First-principles data

Compound & Case & Theory & Remark & Result \\
\hline
vacant Si site near the interface between a SiO2 overlayer and Si0.75Ge0.25(001) constrained to the in-plane lattice of Si & 3.3 angstroms inside the Si0.75Ge0.25 from interface 2, at a site with 1 Ge and 3 Si bonds & HSE06 hybrid DFT & one site in one model; a metastable level; the defect moves or rebonds away from this site; a nearby site is lower; a lower state of another sort isn't counted; not converged with the cell's size; this method missed its lab check; includes rebonding & vertical CTL from q = +2 to q = +1 with respect to the Si0.75Ge0.25 VBM -0.15 eV; mass-weighted structural difference between the equilibrium geometries in charge states +2 and +1 23.6 amu^½ Å \\
V_Si near the interface of a pseudomorphic Si0.75Ge0.25 epilayer on Si(001) & 4.8 Å from interface 1 on the Si0.75Ge0.25 side, site with 4 Si neighbors & HSE06 hybrid DFT & one site in one model; one charge is only metastable; the defect moves or rebonds away from this site; includes a wider rearrangement of the stack; this method missed its lab check; includes rebonding & vertical CTL from q = +1 to q = 0 with respect to the Si0.75Ge0.25 VBM 0.07 eV; mass-weighted structural difference between the equilibrium geometries in charge states +1 and 0 27.2 amu^½ Å \\